DFT results

When O2Si (amorphous) is measured, the electronic permittivity is 2.13. DFT (r2SCAN) predicts that hexagonal O2Si [P61] has an electronic contribution to the dielectric constant from r2SCAN of 2.02.

r2SCAN+rVV10 predicts that P42/mnm TaO2(101) on P42/mnm MoO2(101), fit 2 has a separation work of 3.95 J/m2 and a minimum atom–atom distance between film and substrate of 1.97 Å.

r2SCAN+rVV10 gives Zr2Si(101) deposited on TiO2(110) (P42/mnm) (remark: this method failed a lab check: work of separation) a separation work of 2.43 J/m2.

r2SCAN+rVV10 with HSE06 band edges gives a MgAl2O4(111)/BiO2(100) heterostructure an Ev(film) - Ev(substrate) of -0.616 eV and an Ec(film) - Ec(substrate) of 4.34 eV.

r2SCAN+rVV10 predicts that Pt(001) on ZrSiO4(100) (zircon structure) (remark: this method failed a lab check: a work of adhesion's change between two substrates) has an ideal work of separation (W_sep) of 1.13 J/m2, an interfacial work of adhesion (bounded above by 2γ of the metal) of 1.13 J/m2 and a Young–Dupré contact angle of 123 degrees.

HSE06 + spin-orbit coupling predicts that the GaSb0.5As0.5/AlAs heterojunction grown on In0.045Ga0.955As(110) has an Ec(second layer) - Ec(first layer) of 0.0540 eV, an Ev(first layer) - Ev(second layer) of 1.24 eV, a calculated band gap of the first layer of 0.701 eV and a calculated band gap of the second layer of 1.99 eV.

r2SCAN+rVV10 predicts that Ir(111) deposited on TiW(111) [bcc (111)] has a separation work of 6.25 J/m2, a minimum atom–atom distance between film and substrate of 2.36 Å and a ΔΦ (film relative to the substrate) of 2.28 eV.

HSE06 + spin-orbit coupling gives the InAs/Al0.4375Ga0.5625P0.0625Sb0.9375 heterojunction grown on InP(001) an Ec(second layer) - Ec(first layer) of 1.09 eV, an Ev(first layer) - Ev(second layer) of -0.473 eV, a calculated band gap of the first layer of 0.319 eV and a calculated band gap of the second layer of 0.940 eV.

r2SCAN+rVV10 predicts that monolayer SnSe supported on 1T-TaS2 has an unrelaxed interfacial cleavage energy of 0.354 J/m2, an out-of-plane spacing between the 2D layer and the electrode of 3.16 Å and a WF of the contact of 5.19 eV.

r2SCAN+rVV10 with HSE06 band edges predicts that P21/c NdPO4(010) on Cmce P(010) (remark: 4f levels left out) has an Ev(film) - Ev(substrate) of -3.37 eV and an Ec(film) - Ec(substrate) of 3.75 eV.

r2SCAN+rVV10 gives HgIn(10-14) deposited on SrS(100), lattice match 2 (remark: this method failed a lab check: work of separation) a separation work of 0.550 J/m2.

r2SCAN+rVV10 gives SrMg2As2(10-11) deposited on cubic GaN(110) a separation work of 1.04 J/m2, a minimum atom–atom distance between film and substrate of 2.04 Å and an interface dipole of -1.38 eV.

DFT (r2SCAN) gives μ-phase Ni7Ta6 a crystallographic density Dx of 14.02 g/cm^3, a formation energy ΔEcp relative to the most competing phases of 38 meV per atom, a cohesive energy Ec of 6.44 eV per atom and a density of states at the Fermi energy of 0.77 per eV per atom.

r2SCAN+rVV10 with HSE06 band edges predicts that a NaBr(100)/BaZrN2(001) heterostructure has an Ev(film) - Ev(substrate) of -2.38 eV and an Ec(film) - Ec(substrate) of 0.978 eV.

r2SCAN+rVV10 gives TaON(100) deposited on cubic ZrO2(110) a separation work of 1.79 J/m2, a minimum atom–atom distance between film and substrate of 1.79 Å and an interface dipole of 0.776 eV.

r2SCAN+rVV10 gives NaCl(100) deposited on ZnSe(110), lattice match 2 a separation work of 0.295 J/m2, a minimum atom–atom distance between film and substrate of 2.58 Å and an interface dipole of -1.01 eV.

r2SCAN+rVV10 predicts that TiN(001) on MgO(001) (rock salt structure) has a vertical distance across the interface of 2.96 Å.

a dielectric-dependent hybrid + spin-orbit coupling gives β-Al0.5In0.25Ga1.25O3/β-Al0.5Ga1.5O3 on β-Ga2O3(010) an Ec(second layer) - Ec(first layer) of 0.234 eV, a calculated band gap of the first layer of 5.17 eV and a calculated band gap of the second layer of 5.44 eV.

r2SCAN+rVV10 with HSE06 band edges predicts that P4/nmm BiOCl(001) on Cmcm Sr2Ta2O7(010) has an Ev(film) - Ev(substrate) of -0.530 eV and an Ec(film) - Ec(substrate) of -1.52 eV.

r2SCAN+rVV10 gives P21/m MoTe2(001) on C2/m HgCdO2(100) a minimum atom–atom distance between film and substrate of 3.08 Å and an interface dipole of -0.190 eV.

r2SCAN+rVV10 predicts that Ti2N(110) deposited on AlGaN2(100) [wurtzite (11-20)] has a minimum atom–atom distance between film and substrate of 1.96 Å and an interface dipole of -0.805 eV.

r2SCAN+rVV10 with HSE06 band edges predicts that a CaTiO3(100)/CsS(101) heterostructure has an Ev(film) - Ev(substrate) of -1.30 eV and an Ec(film) - Ec(substrate) of -0.0805 eV.

DFT (r2SCAN) predicts that the interface between NiSi and BeTe(110) has an interface energy E_int of 1.53 J/m2.

r2SCAN+rVV10 predicts that Au(100) deposited on ZrSiO4(110) has a minimum atom–atom distance between film and substrate of 2.37 Å and an interface dipole of 0.368 eV.

r2SCAN+rVV10 gives TiN(100) deposited on BaSnF6(11-20) a minimum atom–atom distance between film and substrate of 1.94 Å and an interface dipole of -1.56 eV.

r2SCAN+rVV10 with HSE06 band edges predicts that P3121 AlPO4(0001) on P3221 SiO2(10-10), fit 2 has an Ec(film) - Ec(substrate) of 0.749 eV.

r2SCAN with HSE06 band edges predicts that the interface between Sr5Si3 and Si(001) has an electron injection barrier of 0.190 eV and a hole injection barrier of 0.929 eV.

r2SCAN+rVV10 gives AlGaN2(010) [wurtzite (10-10)] deposited on ScN(100) a separation work of 1.21 J/m2, a minimum atom–atom distance between film and substrate of 2.10 Å and an interface dipole of 1.01 eV.

DFT (PBEsol) predicts that a tetragonal Mg2P2Pd5(1 1 2) slab [P4/mmm] has a vacuum work function of 4.66 eV.

r2SCAN+rVV10 gives Ti(0001) deposited on LaInO3(110) (remark: this method failed a lab check: work of separation) a separation work of 3.73 J/m2.

r2SCAN+rVV10 gives CoS2(100) deposited on hexagonal Co(10-10) a separation work of 2.18 J/m2, a minimum atom–atom distance between film and substrate of 2.09 Å and a ΔΦ (film relative to the substrate) of -0.135 eV.

r2SCAN+rVV10 gives Mo(110) deposited on ScSi(111) a separation work of 4.22 J/m2, a minimum atom–atom distance between film and substrate of 2.53 Å and a ΔΦ (film relative to the substrate) of 0.616 eV.